Within LAK with a full core hole on r2SCAN geometries, an O atom (neighbours Ga at 1.89 Å (which has 4 O), In at 2.12 Å (3 O), In at 2.15 Å (5 O); 3.39 Å from the defect) at an O vacancy (charge 0; the missing O was bonded to 2 In and 2 Zn; nearest metals In at 1.5 Å, Zn at 2.3 Å, In at 2.3 Å, Zn at 3.3 Å and Ga at 3.4 Å) in amorphous InGaZnO4 of low density (5.24 g/cm³) (1 eV broadening, energy scale calibrated to ZnO's measured peak) (remark: such values missed their lab check; a learned potential made the glass) is found to have an onset of the O K-edge absorption (where the cross-section reaches 0.25 Mb) of 531.16 eV, a centroid of the O K-edge absorption (over 528 to 548 eV) of 538.10 eV, a peak energy of the O K-edge absorption (1st of 3 peaks) of 532.9 eV, a peak energy of the O K-edge absorption (2nd of 3 peaks) of 536.2 eV and a peak energy of the O K-edge absorption (3rd of 3 peaks) of 542.2 eV.